DFT results

Formula & Space group & System & Theory & Remark & Substitution energy [eV] \\
\hline
InGaMgO4 & R3m & Sn substituting for In, 1 in 4 & DFT (PBEsol) & - & 0.75 \\
RbOs2O6 & I41/amd & Bi substituting for Os, 1 in 8 & SCAN & doubtful: it includes the strain energy of another functional's geometry & 1.37 \\
In5AlAs2Sb4 & P3m1 & S substituting for Sb (site 3 of 4), 1 in 16 & AM05 & doubtful: it includes the strain energy of another functional's geometry & -0.46 \\
ordered HgS$_{0.5}$Se$_{0.5}$ & No. 156 & Al$_{Hg}$ (site 3 of 6), 1 in 18 & DFT (PBEsol) & - & -1.55 \\
lanthanum lutetium oxide (LaLuO$_{3}$) & No. 156 & Hf$_{Lu}$, 1 in 6 & MACE-MPA-0 (machine-learned potential) & - & 0.54 \\
Ti$_{3}$VSi$_{8}$ & No. 21 & Hf$_{Ti}$ (site 2 of 2), 1 in 6 & PET-OMAD-S (machine-learned potential) & - & 0.37 \\
MgCdZnO$_{3}$ & No. 156 & F$_{O}$ (next to 3 Cd and 3 Zn), 1 in 12 & SevenNet-0 (machine-learned potential) & - & -0.30 \\
ordered Si$_{0.5}$Ge$_{0.25}$Sn$_{0.25}$ & No. 156 & Al$_{Si}$ (next to 1 Si and 3 Sn), 1 in 18 & DFT (PBE) & - & 0.37 \\
Mg$_{2}$GaAl$_{3}$O$_{8}$ & No. 166 & Ge$_{Al}$, 1 in 6 & DFT (PBE) & doubtful: it includes the strain energy of another functional's geometry & 5.71 \\
In$_{4}$Te$_{2}$SeS & No. 156 & P$_{S}$, 1 in 4 & PET-OMat-S+D3(BJ) (machine-learned potential) & - & 1.43 \\
Sc$_{4}$In$_{3}$N$_{7}$ & No. 2 & O$_{N}$ (next to 3 In and 3 Sc), 1 in 14 & r2SCAN meta-GGA & doubtful: it includes the strain energy of another functional's geometry & -2.18 \\
Bi3SbTe6 & R3m & Ge substituting for Bi (site 2 of 3), 1 in 12 & rVV10 & - & 0.59 \\